Calculated properties

formula; case; functional; remark; result
amorphous gallium zinc oxide with an atomic Ga:Zn ratio of 2:1; "O atom (bonded to 2 Ga and 1 Zn; 3.58 Å from the defect) at interstitial H (charge -1; as H on metal; nearest metals Ga at 1.5 Å, Zn at 2.4 Å, Ga at 2.5 Å, Ga at 2.9 Å and Ga at 3.3 Å)"; LAK on r2SCAN geometries; "such values missed their lab check; a learned potential made the glass; usually not the lowest form at this charge"; ¹⁷O QCC (C_Q) 2.97 MHz
an interstitial O2 molecule in amorphous Ga-Zn oxide (Ga:Zn = 5:1); at a site beside a void where it rests at charge 0 as a triplet O2 molecule, with O bonded to no metal, and O bonded to no metal; r2SCAN; "a learned potential made the glass; not checked against measurements, and a related check on crystals missed; one site in one model"; correlation energy U -0.42 eV
interstitial H near the interface of pseudomorphic Si on Si0.75Ge0.25(001); 6.8 Å into the Si from interface 1, bonded to 2 Si at charge +1, bonded to 1 Si at charge -1; HISS; "one site in one model; a metastable level in HSE06; its depth differs with its charge; the same calculation in HSE06 missed its lab check"; Fermi level position above the Si₀.₇₅Ge₀.₂₅ VBM where the stable charge state changes between +1 and 0 0.94 eV
zircon-type HfSiO₄; (P(Si)–La(Hf)) defect complex, lowest-energy configuration for each charge state; HSE06; not checked against measurements; "relaxation volume (charge state -2, electron reservoir at the VBM) 23.1 Å3; V_rel (q = -2, EF = CBM) 15.2 Å3; biaxial strain coefficient of the formation energy ((001) plane, tensile strain positive) in charge state -2, Fermi energy at the valence-band maximum -366 meV/%; rate of change of the formation energy with uniaxial-stress tensile strain along [100], q = -2, Fermi energy at the valence band edge, lowest value over orientations -175 meV/%; upper limit over orientations of the formation energy vs. tensile strain slope, uniaxial stress along [100], charge -2, Fermi energy at the valence band edge -174 meV/%"
hawleyite (CdS); K(Cd); r2SCAN; -; "Bader charge on K for defect charge state q = +1 0.79 e; Bader charge on K for defect charge state q = -1 0.78 e"
reaction Cu(Me-amd)* → Cu* + Me-amd* on Al-terminated θ-CuAl2(001) precovered with 21.9 Cu per nm²; 1.46 nm² cell, Me-amd: N,N'-dimethylacetamidinate; rev-vdW-DF2; "this method missed its lab check on clean surfaces' barriers; the surface itself rearranges; the layer rearranges into a lower form than its reference; an adsorbed state may be short-lived; the layer has a lower arrangement that the search missed; the barrier may be too high, as the path starts above the reactants' lowest state; counts from the reactant's rearranged layer; the top may be too high, as its layer is in a higher form than the reactant's; the layer is metastable"; forward activation barrier from the adsorbed reactant 0.76 eV
Sn(NMe2)4 adsorbed on aminated monoclinic HfO2(001), with 3.8 bridging NH2 and 3.8 bridging OH per nm²; coverage 0.95 per nm², reacted: SnC8H25N4 (with H from the surface, on Hf and N); rev-vdW-DF2//r2SCAN+rVV10; "not checked against measurements; the surface is metastable, as it has a lower form; other products may be lower"; reaction energy for chemisorption from the gas, with reaction at the surface (negative = exothermic) -1.11 eV
bare θ-TaN(0001), ending in Ta; "surface Ta atom (bonded to 3 N, and to Cl and Mo of the adsorbate; 0.1 Å above the adsorbate-free surface's top heavy atom) beside reacted MoCl5 (split into Cl2Mo (on Ta) and 3 × Cl (on Ta)), adsorbate coverage of 1.12 per nm²"; r2SCAN on r2SCAN+rVV10 geometries; "the surface is metastable, as it has a lower form; other products may be lower"; "ground-state Bader charge of Ta 1.08 e; Bader charge of Ta with the core hole (hole charge included) 0.43 e"